Q: What does r2SCAN+rVV10 shifted to the HSE06 gap give for Br₈Ga₂Ru (space group C2/m, #12)?
A: The refractive index extrapolated to infinite wavelength is 2.03, the high-frequency relative permittivity is 4.12, the real part of the complex refractive index at 589 nm is 2.11, the optical birefringence (λ → ∞) is 0.202, the Δn at 589 nm is 0.251 and the Abbe coefficient is 17.

Q: What does r2SCAN+rVV10 shifted to the HSE06 gap give for AlCl₆I (space group P2₁, #4)?
A: The refractive index extrapolated to infinite wavelength is 1.92, the high-frequency relative permittivity is 3.68, the real part of the complex refractive index at 589 nm is 2.00, the optical birefringence (λ → ∞) is 0.241, the Δn at 589 nm is 0.288 and the Abbe coefficient is 15.

Q: What does r2SCAN+rVV10 shifted to the HSE06 gap give for FrSe₂Y (space group R-3m, #166)?
A: The refractive index extrapolated to infinite wavelength is 2.31, the high-frequency relative permittivity is 5.34, the real part of the complex refractive index at 589 nm is 2.47, the optical birefringence (λ → ∞) is 0.040, the Δn at 589 nm is 0.049 and the Abbe coefficient is 10.

Task: estimate the r2SCAN+rVV10 shifted to the HSE06 gap result for BrCs₄FO (space group P2₁/m, #11).
Answer: refractive index extrapolated to infinite wavelength 1.73, high-frequency relative permittivity 2.99, real part of the complex refractive index at 589 nm 1.78, optical birefringence (λ → ∞) 0.059, Δn at 589 nm 0.075 and Abbe coefficient 17